Ga6TiW in C2/m was studied in PET-MAD-S 1.6 (machine-learned potential) (remark: without LO-TO splitting), where its highest-frequency Γ mode without LO–TO splitting equals 268 cm⁻¹.
Within r2SCAN+rVV10, FeMnP2Te6 in R3 (remark: doubtful: it includes the strain energy of another functional's geometry) is found to have a formation energy of 0.02 eV atom⁻¹.
The (100) surface of In2GaNAs2 in Imm2 (7.8 Å film) was studied in PBE, where its VBM depth below vacuum equals 4.91 eV.
A (001)-oriented surface of cesium strontium bromide (CsSrBr3) in Pnma (8.1-Å-thick slab) was studied in HSE06@PBE, where its calculated E_g (direct) equals 5.297 eV.
Within rigid-ion Morse (force field), a (100)-oriented surface of alpha-PbO2-type germanium dioxide (6.5-Å-thick slab) is found to have a surface energy γ of 2.79 J/m².
Within PW91, the (001) surface of WNbSi4 in I41/amd (16.0 Å film) (remark: doubtful: it includes the strain energy of another functional's geometry) is found to have a surface energy γ of 2.09 J/m².
Al(As)^{0} in Al2AsP in P-4m2 (32-atom cell, chemical potentials of the pure elements) was studied in vdW-DF-cx (remark: doubtful: it includes the strain energy of another functional's geometry), where its formation energy E_f equals 3.91 eV.
A (010)-oriented surface of Pb3Se2Te in C2/m (13.4-Å-thick slab) was studied in r²SCAN, where its calculated E_g (direct) equals 1.001 eV.
Within LDA, the (010) surface of orthorhombic NiGe in Pnma (5.2 Å film) (remark: doubtful: it includes the strain energy of another functional's geometry) is found to have a surface energy γ of 1.76 J/m².
Sb(Ga)^{0} (site 3 of 4) in AlGa4Sb5 in Cm (30-atom host supercell) was studied in PBE, where its calculated energy of the lowest unoccupied state relative to the highest occupied state equals 0.000 eV.
Within PBEsol, Fe3Co2Ni3 in P-4m2 is found to have a DOS near E_F (about ±0.4 eV) of 0.885 states/eV per atom, a spin polarization near the Fermi level of -48.73 % and a largest atomic spin magnetic moment of 2.633 μB.
Within PBE, Hg(Al) in AlO4ScZn in R3m (1/4 substitution) (remark: doubtful: it includes the strain energy of another functional's geometry) is found to have a substitutional energy of 8.05 eV.